With r²SCAN, we obtain for Ba₃Mg₇Ge₄ in C2/m, #12 an electron occupation of the 5p subshell per barium atom of 6.0, a centre of gravity of the occupied Ba 5p states with respect to the Fermi energy of -13.61 eV, an electron occupation of the 4s subshell per germanium atom of 1.8, a centre of gravity of the occupied Ge 4s states with respect to the Fermi energy of -8.07 eV, an electron occupation of the 4p subshell per germanium atom of 4.3 and a centre of gravity of the occupied Ge 4p states with respect to the Fermi energy of -1.85 eV.
Calculations on La2RhGa10 in I4/mmm with r²SCAN yield an orbital-resolved DOS at EF for La 5d (eV⁻¹ per La atom) of 0.30, an orbital-resolved DOS at EF for La 4f (eV⁻¹ per La atom) of 0.12, an orbital-resolved DOS at EF for Rh 4d (eV⁻¹ per Rh atom) of 0.22, an orbital-resolved DOS at EF for Ga 4s (eV⁻¹ per Ga atom) of 0.047 and an orbital-resolved DOS at EF for Ga 4p (eV⁻¹ per Ga atom) of 0.21.
Calculations on K₂SrMnCl₆ in P2₁/c, #14 with r2SCAN+U+rVV10 yield a mean net atomic charge of K from Bader analysis of 0.87 e, a mean net atomic charge of Sr from Bader analysis of 1.61 e, a mean net atomic charge of Mn from Bader analysis of 1.47 e and a mean net atomic charge of Cl from Bader analysis of -0.80 e.
With r²SCAN, we obtain for Sc₂Mn₂GeSiC in Cm, #8 an electron occupation of the 4p subshell per germanium atom of 3.3, a centre of gravity of the occupied Ge 4p states with respect to the Fermi energy of -3.50 eV, an electron occupation of the 3p subshell per silicon atom of 3.2, a centre of gravity of the occupied Si 3p states with respect to the Fermi energy of -3.51 eV, an electron occupation of the 2p subshell per carbon atom of 3.4 and a centre of gravity of the occupied C 2p states with respect to the Fermi energy of -3.74 eV.
Calculations on V6WAl2 in P-31m with r²SCAN yield a worst-axis resistivity scaling figure of merit ρ0 × λ of 18.0 ×10⁻¹⁶ Ω m².
Calculations on Mg₆PdGa₃ in P2₁/m, #11 with r²SCAN yield an EFG Vzz (Pd) of 2.05 ×10²¹ V/m², a Pd-site field-gradient asymmetry parameter of 0.06, a modulus of the palladium nuclear quadrupole coupling e²Qq/h of 32.8 MHz and a highest NQR transition frequency for Pd of 9.83 MHz.
Calculations on TiRhGa2 in Cmcm with r²SCAN yield an orbital-resolved DOS at EF for Ti 3d (eV⁻¹ per Ti atom) of 1.11, an orbital-resolved DOS at EF for Rh 4d (eV⁻¹ per Rh atom) of 0.39, an orbital-resolved DOS at EF for Ga 4s (eV⁻¹ per Ga atom) of 0.015 and an orbital-resolved DOS at EF for Ga 4p (eV⁻¹ per Ga atom) of 0.17.
Calculations on La₄GeS₃ in R-3m, #166 with r2SCAN+rVV10 yield an electron occupation of the 5d subshell per lanthanum atom of 2.0, an electron occupation of the 4f subshell per lanthanum atom of 0.2, a centre of gravity of the occupied La 4f states with respect to the Fermi energy of -2.16 eV, an electron occupation of the 4s subshell per germanium atom of 1.3, a centre of gravity of the occupied Ge 4s states with respect to the Fermi energy of -7.31 eV and an electron occupation of the 4p subshell per germanium atom of 3.0.
With r2SCAN+rVV10, we obtain for C18H10F4 in P-1 a hole mass along the a-axis of 1.1 m₀ and an effective hole mass along a direction tilted 7° from the normal to the a–b plane of 15 m₀.
With r²SCAN, we obtain for AmAsO₄ in I4₁/a, #88 a modulus of the oxygen nuclear quadrupole coupling e²Qq/h of 8.39 MHz and a highest NQR transition frequency for O of 2.49 MHz.
With r2SCAN+rVV10, we obtain for Hf₂TaSe₆ in C2/m, #12 an electronic DOS at the Fermi energy of 0.29 per eV per atom.
With r2SCAN+rVV10 shifted to the HSE06 gap, we obtain for tungstenite (WS₂) in P6₃/mmc, #194 a calculated absorption onset energy minus bandgap of 0.64 eV, a photon energy at which the direct absorption coefficient reaches 10 μm⁻¹ of 2.32 eV, a 589 nm absorption coefficient due to k-conserving transitions of 0.00 per μm and an ideal solar conversion efficiency of a 0.5 micron thick PV cell without phonon-assisted absorption of 11.0 %.